Computed values

Q: What does HSE06 ΔSCF on r2SCAN+rVV10 geometries give for a Br atom (bonded to Si of the surface) of reacted HBr (split into Br (on Si) and H (on Si)) on clean Si(100)-p(2×2) surface with asymmetric dimers (coverage 0.85 per nm²) (remark: not checked against measurements; other products may be lower)?
A: The core-level Br 3d5/2 binding-energy shift (relative to Br bonded to H in gaseous HBr) is -3.23 eV.

Q: What does RPBE//rev-vdW-DF2 give for Al(N(CH₃)₂)/NiAl(110) (Al/Ni-terminated) (remark: the same calculation in rev-vdW-DF2 missed its lab check)?
A: The formation energy (against Al(s), CH4(g), NH3(g) and H2(g)) is 1.42 eV.

Q: What does vdW-DF2 give for AlCl₃ on an otherwise clean Ru(0001) surface (coverage 0.99 per nm², reacted: split into AlCl2 (on Ru) and Cl (on Ru), 1 Al-Cl bond opened) (remark: the same calculation in r2SCAN+rVV10 missed its lab check; counts from the monomer, though the vapour can be largely dimers; other products may be lower)?
A: The reactive adsorption energy from the gas (negative if exothermic) is -1.66 eV.

Q: What does LC-ωPBE-D3(BJ)/SMD//B3LYP-D4 with no outer waters give for the aqueous conversion of [Cu(CH2N5)(OH)(H2O)3] (square pyramidal, doublet, ligand bound by 1 ring N) to [Cu(CH2N5)(OH)(H2O)2] (square planar, doublet, ligand bound by 1 ring N) (balanced by liquid water; ligand, in any protonation state: 5-aminotetrazolate) (remark: not checked against measurements)?
A: The standard Gibbs energy change at 25 °C is -2.6 kJ/mol.

Task: estimate the harmonic transition-state theory on r2SCAN+rVV10//rev-vdW-DF2 result for the reaction Si3H8* + F* → SiH3SiH2SiH2* + HF* on Si-terminated tetragonal MoSi2(112) (remark: the same calculation in rev-vdW-DF2 missed its lab check on barriers).
Answer: log10 of the forward rate constant in s⁻¹ (200 °C, per site at unit coverages) -8.9, log10 of the forward rate constant in s⁻¹ (300 °C, per site at unit coverages) -5.3, log10 of the forward rate constant in s⁻¹ (400 °C, per site at unit coverages) -2.7 and log10 of the backward rate constant in s⁻¹ (300 °C, per site at unit coverages) 2.0

Task: estimate the GGA-PBEsol result for indium monophosphide in F4̄3m, no. 216 (in shear on (111) along [1-10], other stresses relaxed).
Answer: true shear stress (at 1.4% shear strain) 0.35 GPa, true shear stress (at 3.5% shear strain) 0.88 GPa, true shear stress (at 7% shear strain) 1.72 GPa, true shear stress (at 10.5% shear strain) 2.49 GPa, true shear stress (at 14% shear strain) 3.17 GPa and true shear stress (at 17.5% shear strain) 3.74 GPa

Task: estimate the ωB97M-V//ωB97X-D3(BJ) result for the RuCl + F⁻ channel of DEA to gaseous RuFCl (remark: not checked against measurements).
Answer: thermochemical threshold energy at 0 K 1.39 eV

Task: estimate the CCSD(T)//ωB97X-D3(BJ) result for gaseous Ga(tBu) (name: (tert-butyl)gallium).
Answer: vertical ionization energy 7.26 eV

Q: What does ωB97M(2) with measured sublimation enthalpies give for the reaction MoOF4(g) + 3 CO(g) → Mo(s) + 2 CF2O(g) + CO2(g) (remark: the same calculation in ωB97M-V missed its lab check)?
A: The reaction enthalpy at 298 K is 0.65 eV.

Q: What does ωB97M-V//ωB97X-D3(BJ) give for dissociative electron attachment to gas-phase Ir(CO)₂(NO) producing Ir(CO)₂⁻ and NO (remark: not checked against measurements)?
A: The thermochemical threshold energy at 0 K is 0.07 eV.

Q: What does r2SCAN+rVV10 give for one Li adatom on free-standing monolayer h-BN with a Stone-Wales defect (at the transition state for passing through) (remark: the atom heals the defect)?
A: The deformation energy of the sheet is 3.44 eV.

Task: estimate the r2SCAN + Boltzmann transport with a constant mean free path result for AgAuTe4 in P2/c (r2SCAN structure, axes b < a < c) (remark: not checked against measurements; without dispersion, so weakly bound layers or chains may lie too far apart; its Fermi surface is small, so slight doping could change this greatly; it has a gap, or nearly one, in some functional, so may be no metal).
Answer: transverse orbital magnetoresistance Δρ/ρ (averaged over three axes, with field times mean free path at 100 T nm) 6.4 %, transverse orbital magnetoresistance Δρ/ρ (averaged over three axes, with field times mean free path at 1000 T nm) 350 %, longitudinal orbital magnetoresistance Δρ/ρ (averaged over three axes, with field times mean free path at 100 T nm) 1.6 % and longitudinal orbital magnetoresistance Δρ/ρ (averaged over three axes, with field times mean free path at 1000 T nm) 15 %

Q: What does harmonic transition-state theory on rev-vdW-DF2 give for the reaction CuCl* + Al* → AlCl* + Cu* on Cu(111) (remark: this method missed its lab check on barriers; the saddle is only one stage's, and another may be higher; DFT didn't follow the whole path)?
A: The log10 of the backward rate constant in s⁻¹ (300 °C, per site at unit coverages) is 5.8.

Task: estimate the r2SCAN+rVV10 result for H2 adsorbed on a-Ta₂O₅ (4.7 OH/nm²) bearing O-MoO₂Cl* from O-H* + MoO₂Cl₂ → O-MoO₂Cl* + HCl (1.27 nm² cell) (remark: one patch of a glass that a learned potential made; the precursor's own reaction is doubtful; the reference surface relaxed to a lower form; the slab has a lower form).
Answer: shortest distance from the molecule's H to the surface's H 2.09 Å and net Bader charge of the adsorbed molecule 0.01 e

Task: estimate the B2GP-PLYP-D3(BJ)//ωB97X-D3(BJ) result for gaseous MnBr(CO)2 (name: bromodicarbonylmanganese) (remark: not checked against measurements; spin-contaminated).
Answer: vertical ionization energy 7.20 eV, adiabatic ionization energy 6.68 eV and vertical electron affinity 0.95 eV

Q: What does optB88-vdW//r2SCAN+rVV10 give for the reaction Ru(chd)(CO)3 → C9H7O3Ru* + H* (by C-H scission; Ru(chd)(CO)3 = tricarbonyl(1,3-cyclohexadiene)ruthenium) on Cu2O(100) with 5.6 bridging OH per nm² (a model of copper's native oxide) (1.43 nm² cell) (remark: r2SCAN+rVV10 missed its lab check on barriers; a lower path may exist)?
A: The activation barrier (from the adsorbed state) is 1.99 eV and the transition-state energy (relative to the separated reactants) is 1.19 eV.